Computed values

## tetragonal copper silver indium sulfide (CuAgIn2S4) (space group I-4, No. 82)
WC results
volume: 22.7 Å³/atom